Simulation summary

| formula | space group | case | theory | remark | result |
|---|---|---|---|---|---|
| Nb2CS2 | R-3m, #166 | Nb-site Ta, doped with 12.5% tantalum | PBE+D3(BJ) | - | cell length a 3.252 angstrom; lattice parameter c 25.00 angstrom; mean dopant–neighbour distance over the 6 closest atoms 2.344 angstrom; change in average atomic volume 0.159 % |
| IrCo3 | Cmmm | Zn substituting for Co (next to 8 Co and 4 Ir), 16.7% Zn | r²SCAN | - | electronic density of states near the Fermi level (within about 0.4 eV) 0.986 states/eV per atom; spin polarization around the Fermi energy -57.08 %; total magnetization of the cell 10.52 Bohr magnetons; largest local spin magnetic moment μ_spin 2.017 Bohr magnetons |
| Pt2GeSi | Pmc21, #26 | - | PBE | without LO-TO splitting | highest Γ-point phonon frequency 370 1/cm |
| cadmium(II) oxide (CdO) | P42/mnm, #136 | O-site F, 1 out of 16 | PBE | doubtful | substitutional energy -1.49 eV |
| Hf3VN4 | Cmmm, #65 | - | r²SCAN | - | net magnetic moment μ 0.22 μB per atom |
| MgCdZnS3 | P3m1, #156 | - | HSE06@PBE | - | calculated largest Eg near the Fermi energy 2.791 eV; calculated gap between the highest occupied and lowest unoccupied levels 2.791 eV |
| Na2Li | Cmcm, #63 | - | r²SCAN | - | volume 32.2 Å³/atom |
| Al4Te2SeS | Pm, #6 | Al-site Sn (site 1 of 4), doped with 6.25% tin, biaxially strained by +0.5% in the ordered crystal's own (100) plane | HSE06@PBE | - | calculated gap between the highest occupied and lowest unoccupied levels 0.659 eV; total magnetization of the cell 1 Bohr magnetons; largest local spin magnetic moment μ_spin 0.149 Bohr magnetons |